orthorhombic thallium copper plutonium selenide TlCuPuSe3 [Cmcm] | r2SCAN+rVV10 | mh* along c: 1.2 m₀ | mh* along a: 6.2 m₀ | hole effective mass along the b axis: 19 m₀
monoclinic WTe3O12 [P2] | r²SCAN | hole effective mass at 19 degrees from the direction perpendicular to the ab plane: 3.7 m₀ | hole effective mass at 19° from the a axis: 7.0 m₀
monoclinic C6H12ClNO3 [P2_1] | r2SCAN+rVV10 | hole effective mass at 5° from the a axis: 7.5 m₀ | hole effective mass along the b axis: 8.5 m₀ | hole effective mass at 5 degrees from the direction perpendicular to the ab plane: 20 m₀
trigonal barium palladium molybdenum oxide BaPdMoO6 [P312] | r²SCAN | hole effective mass in the ab plane: 1.3 m₀ | mh* along c: 3.2 m₀
Fr2AsBr5 [I4mm] | r2SCAN+rVV10 | hole effective mass in the ab plane: 1.5 m₀
P2O5 [P41212] | r²SCAN | hole effective mass in the ab plane: 6.1 m₀ | mh* along c: 2.1 m₀
orthorhombic In2CrTeO8 [Cmmm] | r²SCAN | mh* along a: 4.7 m₀ | hole effective mass along the b axis: 7.6 m₀ | mh* along c: 10 m₀
Na2NiFeF7 [Imma] | r2SCAN+U | mh* along a: 1.3 m₀
Cs3KW2S8 [P-3m1] | r2SCAN+rVV10 | hole effective mass in the ab plane: 2.2 m₀ | mh* along c: 4.9 m₀
rhombohedral Sr6InCr(BO3)6 [R-3] | r2SCAN+U | hole effective mass in the ab plane: 30 m₀ | mh* along c: 9.4 m₀
monoclinic samarium iridium oxide Sm5Ir2O12 [C2/m] | r²SCAN | hole effective mass along the b axis: 2.8 m₀ | hole effective mass at 14° from the c axis: 6.5 m₀ | hole effective mass at 14° from the normal to the bc plane: 9.8 m₀
monoclinic Pb10O4(BO3)3I3 [Cc] | r²SCAN | hole effective mass along the b axis: 3.6 m₀ | mh* along a: 8.0 m₀ | out-of-plane hole effective mass (⊥ ab): 47 m₀